L12 Ag3Mg was studied in DFT (PBEsol), where its mean Fermi velocity equals 12.61 10⁵ m/s, its Drude plasma energy (mean over directions) equals 8.647 eV and its resistivity times mean free path, ρλ (mean over directions) equals 8.595 10⁻¹⁶ Ω m².

Within r2SCAN meta-GGA, breithauptite (NiSb) in P6_3/mmc (remark: doubtful) is found to have a mean Fermi velocity of 6.579 10⁵ m/s.

B2 PdCu was studied in DFT-LDA, where its mean Fermi velocity equals 3.724 10⁵ m/s.

NiAl3 in P-6m2 was studied in vdW-DF2 (remark: doubtful), where its mean Fermi velocity equals 5.708 10⁵ m/s.

Within DFT (PBEsol), TiAg in P4/nmm (using the TiCd cell parameters) (remark: doubtful) is found to have a mean Fermi velocity of 2.365 10⁵ m/s.

LaAlSi in P-6m2 was studied in PW91, where its mean Fermi velocity equals 4.112 10⁵ m/s.

Within DFT (PBE), cubic ReO3 in Pm-3m (P = 20 GPa) is found to have a mean Fermi velocity of 9.308 10⁵ m/s.

Within r2SCAN meta-GGA, TiS in P-6m2 is found to have a mean Fermi velocity of 2.493 10⁵ m/s.

Within DFT (PBEsol), WRe in Pm-3m (remark: doubtful) is found to have a mean Fermi velocity of 6.009 10⁵ m/s.

hcp Mg in P6_3/mmc was studied in r2SCAN meta-GGA, where its mean Fermi velocity equals 10.45 10⁵ m/s, its Drude plasma energy (mean over directions) equals 7.349 eV, its Drude plasma energy (in the basal plane) equals 7.124 eV, its Drude plasma energy (along c) equals 7.780 eV, its resistivity times mean free path, ρλ (mean over directions) equals 10.49 10⁻¹⁶ Ω m² and its resistivity times mean free path, ρλ (in the basal plane) equals 10.93 10⁻¹⁶ Ω m².

VSi3 in I4/mmm was studied in DFT-LDA (remark: doubtful), where its mean Fermi velocity equals 3.239 10⁵ m/s.

Within DFT (PBEsol), hexagonal close-packed Zn is found to have a mean Fermi velocity of 14.65 10⁵ m/s, a Drude plasma energy (mean over directions) of 9.227 eV, a Drude plasma energy (in the basal plane) of 8.537 eV, a Drude plasma energy (along c) of 10.47 eV, a resistivity times mean free path, ρλ (mean over directions) of 9.191 10⁻¹⁶ Ω m² and a resistivity times mean free path, ρλ (in the basal plane) of 10.32 10⁻¹⁶ Ω m². When Zn (P63/mmc) is measured, the plasma energy is 10.01 eV and the plasma energy is 10 eV.

Within DFT (PBE), MgAl in Fd-3m (on the lattice of LiAl) (remark: doubtful) is found to have a mean Fermi velocity of 10.17 10⁵ m/s.

CuIr in P-6m2 was studied in DFT-LDA (remark: doubtful), where its mean Fermi velocity equals 3.108 10⁵ m/s.

Within DFT (PBEsol), CsCl-type PdMg in Pm-3m (remark: doubtful) is found to have a mean Fermi velocity of 6.106 10⁵ m/s.

Within DFT (PBE), TiGe in P63/mmc (remark: doubtful) is found to have a mean Fermi velocity of 2.726 10⁵ m/s.